DFT results

GaSb (space group Fm-3m)
functional: GGA-PBEsol
DOS near EF (about ±0.2 eV): 0.542 states/eV per atom
mean carrier speed at the Fermi energy: 11.74 10⁵ m/s

ordered In0.5Al0.5Si (space group P4/mmm)
functional: SCAN
DOS near EF (about ±0.2 eV): 0.434 states/eV per atom
mean carrier speed at the Fermi energy: 10.21 10⁵ m/s

TaAl (space group Immm)
functional: AM05
DOS near EF (about ±0.2 eV): 0.688 states/eV per atom
mean carrier speed at the Fermi energy: 4.722 10⁵ m/s

ordered NiAl0.5Ga0.5 (space group P4/mmm)
functional: r2SCAN+rVV10
DOS near EF (about ±0.2 eV): 0.410 states/eV per atom
mean carrier speed at the Fermi energy: 6.898 10⁵ m/s

ErAuCu4 (space group F-43m), +2.4% (001) biaxial strain, out-of-plane dimension fixed
functional: rMS-RPBEl
DOS near EF (about ±0.2 eV): 1.055 states/eV per atom
spin polarization near the Fermi level: -43.37 %
largest local spin magnetic moment μ_spin: 2.716 μ_B

LaLuS2 (space group R-3m)
functional: r²SCAN
DOS near EF (about ±0.2 eV): 0.427 states/eV per atom
mean carrier speed at the Fermi energy: 6.262 10⁵ m/s
orientationally averaged unscreened plasma frequency: 5.055 eV
intraband plasma energy for polarisation parallel to the basal plane: 5.177 eV
Drude plasma energy ħω_p along the c axis: 4.802 eV
direction-averaged ρλ: 15.09 10⁻¹⁶ Ω m²

ordered ScP0.25As0.75 (space group Cmmm)
functional: AM05
DOS near EF (about ±0.2 eV): 0.136 states/eV per atom

WTi3N4 (space group Pmm2)
functional: GGA-PBEsol
DOS near EF (about ±0.2 eV): 0.517 states/eV per atom
spin polarization near the Fermi level: -18.47 %
isotropic shear modulus μ (Hill approximation): 211.4 GPa
VRH Young's modulus: 514.5 GPa
largest local spin magnetic moment μ_spin: 0.363 μ_B
νH: 0.217